Computed values

GGA-PBEsol predicts that P-site Te (Te_{P}) in a sheet of LiAlP2S6 (1 out of 8) has a total magnetic moment per cell of 1 μ_B and a maximum atom-resolved spin moment of 0.217 μ_B.
r2SCAN+rVV10 predicts that As-site Ge (Ge_{As}) in NaMgAsO4 in I-4 (1 out of 5) has a total magnetic moment per cell of 1 μ_B and a maximum atom-resolved spin moment of 0.218 μ_B.
AM05 predicts that Si-site Nb (Nb_{Si}) in Mg2SiO4 in P-3m1 (1 out of 6) has a total magnetic moment per cell of 0.998 μ_B and a maximum atom-resolved spin moment of 0.773 μ_B.
HLE16 predicts that O-site Ge (Ge_{O}) (site 2 of 5) in beta-MgMoO4 (1 out of 32) has a total magnetic moment per cell of 2 μ_B and a maximum atom-resolved spin moment of 0.969 μ_B.
GGA-PBEsol gives Ga-site Pb (Pb_{Ga}) (site 1 of 2) in InGaAlP3 in Pm (1 out of 4) (remark: doubtful) a total magnetic moment per cell of 0.250 μ_B and a maximum atom-resolved spin moment of 0.031 μ_B.
GGA-PBEsol gives a neutral Zn vacancy (V_{Zn}) (site 2 of 8) in MgCdZn8Te10 in P1 (calculated in a cell of 40 atoms) (remark: doubtful: the moment doesn't fit the electron count, so bands are partly filled on this k-mesh) a total magnetic moment per cell of 1.181 μ_B and a maximum atom-resolved spin moment of 0.116 μ_B.
HISS gives vanadium-site Ag (Ag_{V}) in Mg2VO4 in Fd-3m (1 out of 4) (remark: doubtful) a total magnetic moment per cell of 2 μ_B.
r²SCAN predicts that P substituting for S (site 1 of 2) in Ag2Al2S3Se in C2 (1 in 12) has a total magnetic moment per cell of 1 μ_B and a maximum atom-resolved spin moment of 0.293 μ_B.
r2SCAN+rVV10 predicts that a neutral Cs vacancy (V_{Cs}) in Cs2KMoF6 in Fm-3m (calculated in a cell of 30 atoms) has a total magnetic moment per cell of 8 μ_B and a maximum atom-resolved spin moment of 1.926 μ_B.
r2SCAN+rVV10 gives Br-site Te (Te_{Br}) (5-fold site) in Rb2HfClBr5 in I4mm (1 out of 20) a total magnetic moment per cell of 1 μ_B and a maximum atom-resolved spin moment of 0.539 μ_B.
rVV10 gives Bi6O3GeS5 in Cm (far configuration) (remark: doubtful: the moment doesn't fit the electron count, so bands are partly filled on this k-mesh) a total magnetic moment per cell of 1.878 μ_B and a maximum atom-resolved spin moment of 0.589 μ_B.
GGA-PBEsol predicts that S-site Bi (Bi_{S}) in BeCd3S4 in P-43m (1 out of 16) has a total magnetic moment per cell of 1 μ_B and a maximum atom-resolved spin moment of 0.169 μ_B.